Computed values

| Formula | Case | Functional | Remark | Reaction enthalpy ΔH at T = 298 K [eV] |
|---|---|---|---|---|
| the reaction Ru(CH2CHCH2)2(cod)(g) + 28 H2O(g) → Ru(s) + 14 CO2(g) + 39 H2(g) | cod: 1,5-cyclooctadiene | ωB97M-V with measured sublimation enthalpies | this method missed its lab check | 11.33 |
| reaction Mo((CH3)3CN)2(N(CH3)2)2(g) + 4 O3(g) → Mo(s) + 12 CO(g) + 15 H2(g) + 2 N2(g) | - | ωB97M(2) with measured sublimation enthalpies | the same calculation in ωB97M-V missed its lab check | -19.15 |
| reaction Rh(hfac)(CO)2(g) + 2 CH3CH2OH(g) → Rh(s) + 2 CH2CO(g) + 3/2 C2H2(g) + 4 CO(g) + 6 HF(g) | hfac: hexafluoroacetylacetonate | ωB97M-V with measured sublimation enthalpies | this method missed its lab check | 5.44 |
| Ir(s) growth from the gas-phase reactants IrH(PF₃)₄ + 2 O₂ with 4 POF₃ and 1/2 H₂ as gaseous by-products | - | CCSD(T) with measured sublimation enthalpies | - | -9.96 |